Simulation summary

Within r2SCAN, a crystal of WS$_{2}$ with niobium doping of 10^20.5 per cm³, thermally annealed at 775 °C following 850 °C growth at anion share 0.6 under hydrogen at 10^−3 bar (remark: hydrogen from H2 or its compound with the anion, whichever gives it the lower chemical potential) is found to have a log10 of the holes per cm³ of 20.50, a log10 of the solubility per cm³ of 20.57 and a supersaturation of -0.0457 eV.
Ge:Ga (N_Ga = 10^20.28 cm⁻³, T$_{growth}$ = 800 °C) was studied in r2SCAN, where its log10 of the holes per cm³ equals 20.28, its acceptor level equals 0.00847 eV, its log10 of the solubility per cm³ equals 20.88 and its supersaturation equals -0.496 eV.